DFT results

Formula	Symmetry	System	Functional	Remark	Calculated electronic band gap [eV]	observed
monoclinic cobalt diarsenide	-	-	r²SCAN	-	0.20	band gap = 0.35 eV (thermal gap, approximate)
Hf4PbSiAs6	I-42m	-	rev-vdW-DF2	-	0.00	-
AlBN2	R3m	under biaxial strain of +1% in the (0001) plane	HSE06	-	4.47	-
Cd4Co	I4/m	+2.25% biaxial strain in the (001) plane	vdW-DF3-opt2	doubtful	0.00	-
PbPdPt2O6	Cmmm	-	HSE06	doubtful	0.53	-
Sr3Lu4O9	R3	-	r²SCAN	-	3.81	-
SrPb4Se2S3	Immm	-	DD-r²SCANH	-	1.54	-
CsRbCu4V2S8	Pm	-	LDA	-	1.09	-
Ni2AuCd	P4/mmm	uniaxial strain ε = +0.5% along [100]	HSE06	-	0.00	-
SiGeC3	Cm	-	HSE12	-	1.80	-
Al2Se2Te	I41md	uniaxial strain ε = -1.5% along [100]	HSE06	-	3.30	-
In2GaAlN4	P-42m	under biaxial strain of -2% in the (001) plane	HSE12s	-	2.06	-